Simulation summary

With DFT-PBE, we obtain for RuNiCu (I4mm) a length of lattice vector a of 2.587 Å, a unit-cell parameter c of 11.07 Å, a density of 10.01 g/cm³, a mean nearest-neighbor separation of 2.546 Å and a shortest interatomic distance d_min of 2.535 Å.